Crystal	Case	Theory	Remark	Ionisation energy minus that of the adsorbate-free film (taken from the bulk valence band edge, mean of both sides) [eV]
isolated slab with 6 metal-atom layers built from bulk ferroelectric Pca21 Hf0.5Zr0.5O2 in the (101) orientation	[001] polar axis, Hf and Zr on alternating atomic planes, coverage per 37 Å² of 1 OH⁻ (positive face) and 1 H⁺ (negative face)	r²SCAN+rVV10	not checked against measurements; the bare film is only metastable; sensitive to the arrangement of H	-0.73
a free-standing (110) film of 8 cation layers cut from polar orthorhombic (Pca21) HfO2	polar axis c, with 3 × (O replaced by NH) on each face per 36 Å² cell	HSE06 on r²SCAN+rVV10 geometries	not checked against measurements; sensitive to the arrangement of H	-0.01